[r2SCAN+rVV10] bare Cu(111) slab, HfCl4 adsorbed on a full inhibitor layer of 1,3-diisopropylimidazol-2-ylidene (bound by IiPr → IiPr*; 1.3 per nm²), less one molecule per cell,, cell footprint 1.48 nm²: minimum Cl(molecule)–Cu(surface) distance = 2.40 Å, minimum Hf(molecule)–Cu(surface) distance = 2.72 Å, height of the precursor Hf atom above the topmost heavy atom of the undisturbed layer = -2.2 Å, net Bader charge on the adsorbed molecule = -0.35 e